Calculated properties

formula  system  theory  remark  d33 [pm/V]  d31 [pm/V]  d32 [pm/V]  d15 [pm/V]  d24 [pm/V]
Cr-doped polar orthorhombic HfO2 (Pca2₁) with Cr on 18.8% of cation sites and charge-compensating vacancies on 4.69% of O sites  stress-free, one quasi-random Hf26Cr6O61 cell, single domain, axis 1 the long one and 3 along the polarization as counted from fluorite  HSE  not checked against measurements; uncertain, as one strain is very soft  -7.4  -5.3  -2.5  -11.9  2.1